First-principles data

Within HSE06 + a hydrogenic model with r²SCAN's band mass, Gd incorporated on the Mg sublattice (Gd_{Mg}) in ordered Mg0.125Zn0.875Se (F-43m) (an ordered alloy) (remark: the host's gap may be too narrow; this method missed its lab check; 4f levels left out) is found to have a trap level E_t − E_v (+1/0) of 2.47 eV and a trap depth E_c − E_t (+1/0) of 0.02 eV.